GGA-PBEsol gives TiZrO4 in P21/c a density of 4.888 g/cm³, a ⟨d<sub>NN</sub>⟩ of 1.970 angstrom, a cell length a of 5.611 angstrom, a cell length b of 4.748 angstrom, a lattice parameter c of 5.626 angstrom and a conventional unit-cell parameter β of 113.0 °. As measured, TiZrO4 (orthorhombic, Pbcn) has a density of 5.15 g/cm³ (theoretical density from unit cell).